First-principles data

LDA gives monoclinic Cr3CsRb2Se6 (Cm, No. 8) a net magnetization of 0.8 Bohr magnetons per atom.

r²SCAN gives monoclinic FeNi4Pd (C2/m, No. 12) a net magnetization of 1.1 Bohr magnetons per atom.